{"compound": "cubic Ag3 Y1", "space_group": "Pm-3n, no. 223", "method": "r²SCAN", "plasma frequency ωp [eV]": 2.50, "√⟨v_F²⟩ [×10⁵ m/s]": 9.48, "product of resistivity and mean free path [×10⁻¹⁶ Ω m²]": 75.0}
{"compound": "YRh5As2", "space_group": "Immm", "method": "r²SCAN", "plasma frequency ωp [eV]": 3.49, "√⟨v_F²⟩ [×10⁵ m/s]": 3.48, "product of resistivity and mean free path [×10⁻¹⁶ Ω m²]": 15.2, "plasma frequency along the direction where it is lowest [eV]": 3.16, "maximum plasma frequency [eV]": 3.91, "resistivity × MFP along the best axis [×10⁻¹⁶ Ω m²]": 13.2}